Task: estimate the r²SCAN+rVV10 result for tetragonal ordered Rb0.8Li0.2Cl [I4/m].
Answer: magnetization M 0.00 μB/atom